Computed values

Calculations on a sheet of In2Si2Te5S with HSEsol (remark: doubtful: it includes the strain energy of another functional's geometry) yield an alloy formation energy referenced to the corresponding InSiTe<sub>3</sub> and InSiS<sub>3</sub> sheets of 13.11 meV atom⁻¹.